Simulation summary

r2SCAN+rVV10 predicts that V(110) deposited on cubic GaN(110) (remark: this method failed a lab check: work of separation) has a W_sep of 4.03 J m⁻².
r2SCAN+rVV10 gives R-3m BaGeF6(11-20) on R-3m GeSb2Te4(0001) a W_sep of 0.204 J m⁻², a shortest nearest-neighbour distance across the interface of 3.05 angstrom and an interface dipole potential of 0.191 eV.